{"formula": "Ga3PAs2", "sg": "P3m1, no. 156", "case": "Te substitutional on As (site 1 of 4), substituted fraction x = 1/12", "xc": "LDA", "cell length a [Å]": 3.971, "c [Å]": 19.16, "mean distance between the dopant and its 4 nearest neighbours [Å]": 2.655, "change in average atomic volume [%]": 2.696}
{"formula": "TaNbO5", "sg": "Pm, no. 6", "xc": "PBEsol", "cell length a [Å]": 3.840, "cell length b [Å]": 3.856, "c [Å]": 6.774}
{"formula": "Mo4SSe4Te3", "sg": "P3m1", "xc": "rev-vdW-DF2", "cell length a [Å]": 3.370, "c [Å]": 26.57}
{"formula": "Si3Ge3N8", "sg": "Pm", "xc": "PBEsol", "cell length a [Å]": 7.817, "cell length b [Å]": 2.995, "c [Å]": 7.848}
{"formula": "ordered Hf0.5Zr0.5S0.5Se1.5", "sg": "C2/m, no. 12", "xc": "r2SCAN+D3(BJ)", "cell length a [Å]": 25.34, "cell length b [Å]": 3.732, "c [Å]": 6.459, "calculated density [g/cm^3]": 6.055, "average distance from each atom to its closest neighbor [Å]": 2.632, "interaxial angle β in the conventional cell [°]": 104.7}
{"formula": "RuPd4AlI2", "sg": "I4/mmm, no. 139", "xc": "PBE+D3(BJ)", "cell length a [Å]": 3.904, "c [Å]": 20.61}
{"formula": "Ni3Ga2Sb2", "sg": "C2/m, no. 12", "xc": "PBE", "cell length a [Å]": 12.28, "cell length b [Å]": 3.825, "c [Å]": 5.697, "calculated density [g/cm^3]": 7.676, "average distance from each atom to its closest neighbor [Å]": 2.442, "interaxial angle β in the conventional cell [°]": 115.3}
{"formula": "CoNi3Si8", "sg": "P4/mmm, no. 123", "xc": "LDA", "cell length a [Å]": 3.772, "c [Å]": 10.56}